DFT results

When an In atom (bonded to 6 O; 2.66 Å from the defect) at interstitial H (charge -1; as a hydroxyl; nearest metals Ga at 2.4 Å, In at 2.5 Å, Zn at 2.6 Å, In at 2.7 Å and Zn at 2.7 Å) in amorphous InGaZnO₄ quenched at 270 K/ps is calculated with r²SCAN (remark: such values missed their lab check, which had only other elements; a learned potential made the glass; it may ionize in a larger cell; metals trap two of the electrons, and in HSE06 such forms are almost never as stable as charge +1; includes a lasting rearrangement of the glass; the sign means little, as η is near 1), the quadrupole coupling C_Q of ¹¹⁵In is -171 MHz and the field-gradient asymmetry η is 0.94.